First-principles data

PBEsol on HSE06 geometries predicts that C on N's site next to Ga on Al's site in wurtzite AlN (P63mc) (charge +1, spin 1, about C1 symmetry, nucleus: Al with 3 N at 1.85 to 1.86 Å and 1 C at 2.09 Å, 2.09 Å from the atom with the most spin) (remark: the isotropic part lacks core polarization) has a ²⁷Al isotropic hyperfine coupling constant of 2.28 MHz and a b(²⁷Al) = (A∥ − A_iso)/2 of 7.26 MHz.
r2SCAN on HSE06 geometries gives an interstitial H atom complexed with a Hf atom occupying an Al lattice site (Hᵢ–Hf_Al) in theta-alumina (C2/m, no. 12) (charge +1, spin 1/2, on the Al site with 6 O at a mean 1.93 Å, about Cs symmetry, nucleus: Al with 6 O at 1.88 to 2.00 Å, 4.75 Å from the atom with the most spin) (remark: this charge is never the stable one; the isotropic part lacks core polarization) a ²⁷Al isotropic hyperfine coupling constant of 22.7 MHz and a b(²⁷Al) = (A∥ − A_iso)/2 of 1.26 MHz.